Simulation summary

crystal & symmetry & functional & mean density of states in a window of roughly ±0.4 eV centred on E$_{F}$ [states/eV per atom] & spin polarisation in the vicinity of the Fermi level [%] & maximum spin magnetic moment on a single atom [μB] \\
\hline
FeCo3Se8 & R-3 & PBE & 0.509 & 34.64 & 0.724 \\